r²SCAN+rVV10 predicts that C20H28N8Na2NiO6 [P-1, No. 2] has a μ0M of 0.037 T.
DFT (r2SCAN) predicts that magnetite (Fe3O4) [Fd-3m] has a μ0M of 0.64 T and a Fermi-level spin polarization of -100 %. As measured, it has a saturation magnetisation of 0.603 T (bulk value).
r²SCAN+rVV10 predicts that BaSr3Ir [Cmc2_1, No. 36] has a μ0M of 0.015 T and a Fermi-level spin polarization of -2 %.
DFT (r2SCAN) gives FeB-type EuCu a μ0M of 1.73 T and a Fermi-level spin polarization of 28 %.
r²SCAN+rVV10 predicts that Np3O8F2 [P-1] has a μ0M of 0.056 T.
r²SCAN+rVV10 predicts that RbHg2NpBr8 [P-1, No. 2] has a μ0M of 0.11 T.
r²SCAN+rVV10 predicts that Ba2RuIrSi2 [P-4m2, No. 115] has a μ0M of 0.048 T and a Fermi-level spin polarization of 46 %.
DFT (r2SCAN) predicts that MnPd12Ag3 [P4/mmm] has a μ0M of 0.33 T and a Fermi-level spin polarization of -31 %.
r²SCAN+rVV10 gives Ba3CuAu [C2/m, No. 12] a μ0M of 0.013 T and a Fermi-level spin polarization of -3 %.
DFT (r2SCAN) predicts that AgV2(P2O7)2 [P-1] has a μ0M of 0.14 T and a Fermi-level spin polarization of 100 %.
r²SCAN+rVV10 gives Sr2AuAl [R3m, No. 160] a μ0M of 0.015 T and a Fermi-level spin polarization of 12 %.
DFT (r2SCAN) gives La4Co3MnO12 [P-1, No. 2] a μ0M of 0.51 T and a Fermi-level spin polarization of -100 %.
DFT (r2SCAN) gives BaMo2(PO4)3 [R-3c, No. 167] a μ0M of 0.23 T and a Fermi-level spin polarization of 100 %.
DFT (r2SCAN) predicts that SrMn7O12 [Im-3, No. 204] has a μ0M of 1.56 T and a Fermi-level spin polarization of 100 %.
DFT (r2SCAN) gives CaVO3 [R-3c, No. 167] a μ0M of 0.22 T and a Fermi-level spin polarization of 100 %.
r²SCAN+rVV10 gives BaSrZn2 [R3m] a μ0M of 0.010 T and a Fermi-level spin polarization of 40 %.